Calculated properties

| Crystal | Symmetry | Functional | Result |
|---|---|---|---|
| SmIr4B4 | P42/n | r2SCAN | states at Fermi level with spin-orbit coupling 0.26 per eV per atom |
| YInSnCl6 | P312 | r2SCAN+rVV10 | field gradient Vzz (Sn) 1.83 ×10²¹ V/m²; field gradient's asymmetry (Sn) 0.00; field gradient Vzz (Cl) -5.23 ×10²¹ V/m²; field gradient's asymmetry (Cl) 0.43; quadrupole coupling size (Cl) 10.3 MHz; highest NQR line (Cl) 5.32 MHz |